First-principles data

* amorphous InGaZnO4, Ga atom (bonded to 5 O; to 6 O without the defect; 2.32 Å from the defect) at an O vacancy holding one H (charge +1; as H on metal; the missing O was bonded to 1 In and 3 Ga; nearest metals Ga at 2.0 Å, Ga at 2.3 Å, Ga at 2.4 Å, In at 2.5 Å and Ga at 3.7 Å): r2SCAN meta-GGA (remark: such values missed their lab check; a learned potential made the glass) quadrupole coupling C_Q of ⁷¹Ga 16.5 MHz, field-gradient asymmetry η 0.25